{"compound": "tetragonal Rb₂GeBr₄", "space_group": "I4/mmm", "method": "r2SCAN", "ΔHf [eV atom⁻¹]": -1.50}
{"compound": "monoclinic Hf₂SnTe₆", "space_group": "C2/m", "method": "HSE06+D3(BJ)", "ΔHf [eV atom⁻¹]": -0.66}
{"compound": "trigonal Fe₃Co₄Sn₂", "space_group": "P3̄m1", "method": "optB86b-vdW", "remark": "doubtful: it includes the strain energy of another functional's geometry", "ΔHf [eV atom⁻¹]": 0.01}
{"compound": "orthorhombic TiRuSb₂O₈", "space_group": "Amm2", "method": "LDA", "remark": "doubtful: it includes the strain energy of another functional's geometry", "ΔHf [eV atom⁻¹]": -1.94}